Simulation summary

Within our DFT code (PBE-D3), (dimethylamino)silane at 350 °C is found to have a transition state energy E$_{TS}$ on the oxide surface of 0.10 eV, a reaction energy (oxide surface) of -0.52 eV, a log10 selectivity towards oxide of 4.17 and a log10 hole-coating exposure (Pa·s) of 2.75.
B(CF$_{3}$)Cl$_{2}$ (temp. 200°C) was studied in our DFT code (PBE-D3), where its transition state energy E$_{TS}$ on the oxide surface equals -0.03 eV, its reaction energy (oxide surface) equals -0.62 eV and its log10 selectivity towards oxide equals -2.97.
Ge(CF)$_{2}$Cl$_{2}$ (temp. 130°C) was studied in B3LYP-D3(BJ), where its transition state energy E$_{TS}$ on the oxide surface equals 0.30 eV and its reaction energy (oxide surface) equals 0.09 eV.
Within B3LYP-D3(BJ), SiH3(NCC(F)(F)F), 200 °C is found to have a transition state energy E$_{TS}$ on the oxide surface of 0.69 eV and a reaction energy (oxide surface) of -0.66 eV.
Within our DFT code (PBE-D3), GeH2Me(NMe2), 100 °C is found to have a transition state energy E$_{TS}$ on the oxide surface of -0.03 eV, a reaction energy (oxide surface) of -0.41 eV, a log10 selectivity towards oxide of 8.33 and a log10 hole-coating exposure (Pa·s) of 2.27.
SiH2Cl2, 150 °C was studied in our DFT code (PBE-D3), where its transition state energy E$_{TS}$ on the oxide surface equals 0.39 eV, its reaction energy (oxide surface) equals -0.26 eV, its log10 selectivity towards oxide equals -4.93 and its log10 hole-coating exposure (Pa·s) equals 1.70.
SiH2(NMe2)2, 200 °C was studied in our DFT code (PBE-D3), where its transition state energy E$_{TS}$ on the oxide surface equals 0.08 eV, its reaction energy (oxide surface) equals -0.59 eV, its log10 selectivity towards oxide equals 5.43 and its log10 hole-coating exposure (Pa·s) equals 3.86.
SiHMe2(OiPr), 210 °C was studied in B3LYP-D3(BJ), where its transition state energy E$_{TS}$ on the oxide surface equals 0.81 eV and its reaction energy (oxide surface) equals -0.26 eV.
GeHMe2(N1CCCC1), 250 °C was studied in our DFT code (PBE-D3), where its transition state energy E$_{TS}$ on the oxide surface equals -0.10 eV, its reaction energy (oxide surface) equals -0.41 eV, its log10 selectivity towards oxide equals 7.58 and its base-10 logarithm of the coverage fraction on the slower surface equals -7.05.
Me2Ge(NMe2)2 at 150 °C was studied in B3LYP-D3(BJ), where its transition state energy E$_{TS}$ on the oxide surface equals -0.19 eV and its reaction energy (oxide surface) equals -0.64 eV.
B(C(F)F)Cl$_{2}$ at 100 °C was studied in PySCF (B3LYP, small basis), where its transition state energy E$_{TS}$ on the oxide surface equals 0.23 eV, its reaction energy (oxide surface) equals -0.53 eV and its log10 selectivity towards oxide equals -3.16.
Within PySCF (B3LYP, small basis), GeHMeCl2, 200 °C is found to have a transition state energy E$_{TS}$ on the oxide surface of 0.61 eV, a reaction energy (oxide surface) of 0.27 eV, a log10 selectivity towards oxide of -4.79 and a log10 hole-coating exposure (Pa·s) of 3.84.